rev-vdW-DF2 predicts that the adsorbate reaction H2* + F* ⟶ HF* + H* on the (321) surface of molybdenum (remark: this method missed its lab check) has a transition-state energy relative to the separately adsorbed reactants of 1.39 eV.